First-principles data

At the PBEsol at r2SCAN's lattice level, the vacancy-H pair (V<sub>O</sub>–H<sub>i</sub>) in zircon-type ZrSiO<sub>4</sub> (charge +1, Cs symmetry, local vibrational mode: the 2nd highest of 2, a bend or wag of H across its bond to Si, in a phonon gap) (remark: its lab check passed, but had no case like this; the H fills the vacancy) shows a wave number within the harmonic approximation of 704 cm^-1.
At the PBEsol level, the band of the umbrella of CH3 bonded to Al (4 modes per cell) at the reacting site after the step O-SiMe3* + Al2Me6 → O-Al2Me5* + SiMe4 (earlier: SiMe3(NMe2) binds at O-H and loses NMe2 as HNMe2) on low-cristobalite SiO<sub>2</sub>(101) (single-silanol coverage: 4.9 nm⁻²) (1.6 nm² cell) (remark: such values missed their lab check in r2SCAN+rVV10; the product may have lower forms) shows an ω<sub>harm</sub> (intensity-weighted mean) of 1143 cm^-1.
At the PBEsol level, the band of the N-H stretch of hydrogen-bonded NH bonded to two Si (one mode per cell) at the reacting site before the step O-H* + Hf(NMe2)4 → O-Hf(NMe2)3* + HNMe2 on β-Si<sub>3</sub>N<sub>4</sub>(0001) (OH: 6.0 nm⁻², NH: 6.0 nm⁻²) (1.5 nm² cell) (remark: such values missed their lab check in r2SCAN+rVV10) shows a wave number (harmonic) of 3221 cm^-1.
At the r2SCAN+rVV10 level, a gain peak (mostly the Si-H stretch of SiH bonded to three Si) in the infrared difference spectrum (after less before, reacting groups only, field normal to the surface, 20 cm-1 line width) of the step GeH3CH3(g) → GeH2CH3* + H* (at the two atoms of one dimer (bare Si and bare Si)) on clean (2 × 1) Si(001) surface (2.4 nm² cell) (remark: the product may have lower forms) shows a wave number (harmonic) of 2157 cm^-1.
At the rev-vdW-DF2 level, the band of the rock of NH2 bonded to Ga (4 modes per cell) at the reacting site before the step N-H* + HfCl4 → N-HfCl3* + HCl on saturated GaN(10-10) with one Ga–NH<sub>2</sub> bond per topmost Ga and one N–H bond per topmost N (1.0 nm² cell) shows an ω<sub>harm</sub> (intensity-weighted mean) of 843 cm^-1.
At the r2SCAN+rVV10 level, a loss peak (mostly the O-H stretch of weakly hydrogen-bonded OH bonded to two Zn) in the infrared difference spectrum (after less before, reacting groups only, field normal to the surface, 20 cm-1 line width) of the step O-SiH3* + H2O → O-SiH2(OH)* + H2 (earlier: SiH3(NiPr2) binds at O-H and loses NiPr2 as HNiPr2) on InGaZnO<sub>4</sub> (amorphous, surface OH: 6.9 nm⁻²) (1.2 nm² cell) (remark: such values missed their lab check in r2SCAN+rVV10; one small patch, and a learned potential made the glass; the product may have lower forms) shows a wave number (harmonic) of 3694 cm^-1.
At the rev-vdW-DF2 level, the band of the antisymmetric Mo-O stretch of O bonded to two Al and Mo (mixed with the skeletal bend at Al bonded to six O; 2 modes per cell) at the reacting site after the step O-H* + (O)2MoF4* → (O)3MoF3* + HF (earlier: MoF6 binds at O-H and loses F as HF, then the grafted group loses F as HF to another O-H) on hydroxylated α-Al2O3(0001), with 15.3 bridging OH per nm² (1.4 nm² cell) (remark: such values missed their lab check in r2SCAN+rVV10; the product may have lower forms; less sure, as it couples to atoms that were held) shows an ω<sub>harm</sub> (intensity-weighted mean) of 722 cm^-1.
At the rev-vdW-DF2 level, the band of the Si-H stretch of SiH bonded to two Ge and Si (one mode per cell) at the reacting site after the step BH3(g) → BH2* + H* (at the two atoms of one dimer (bare Si and bare Si)) on clean Si0.5Ge0.5(001)-2×1 (2.5 nm² cell) (remark: the product may have lower forms) shows a wave number (harmonic) of 2043 cm^-1.
According to r2SCAN+rVV10, the band of the symmetric W-C stretch of C bonded to O and W (one mode per cell) at the reacting site after the step W(CO)6 → W(CO)5* + CO* on Ru(0001) (clean) (1.0 nm² cell) (remark: such values missed their lab check in r2SCAN+rVV10; the product may have lower forms) has a wave number (harmonic) of 440 cm^-1.
According to rev-vdW-DF2, the band of the umbrella of CH3 bonded to N (mixed with the antisymmetric deformation of CH3 bonded to N; 6 modes per cell) at the reacting site after the step Ge-H* + Hf(NMe2)4 → Ge-Hf(NMe2)3* + HNMe2 on Ge(111), with one H on each top Ge atom (1.2 nm² cell) (remark: the product may have lower forms) has an ω<sub>harm</sub> (intensity-weighted mean) of 1406 cm^-1.
According to PBEsol, the band of the O-H stretch of OH bonded to two Hf (the higher in wavenumber of 2 such; one mode per cell) at the reacting site before the step O-H* + O-HfCl3* → (O)2HfCl2* + HCl (earlier: HfCl4 binds at O-H and loses Cl as HCl) on amorphous HfO2 with 6.7 OH per nm² (1.2 nm² cell) (remark: such values missed their lab check in r2SCAN+rVV10; one small patch, and a learned potential made the glass) has a wave number (harmonic) of 3707 cm^-1.
At the RPBE at r2SCAN's lattice level, the Li-Si pair (Li<sub>Ga</sub>–Si<sub>Ga</sub>) in beta-Ga<sub>2</sub>O<sub>3</sub> in C2/m, #12 (charge 0, at a 4-fold site of Ga, C1 symmetry, local vibrational mode: the highest of 3, mainly a stretch of O-Si) (remark: its lab check passed, but had no case like this) shows a wave number within the harmonic approximation of 966 cm^-1.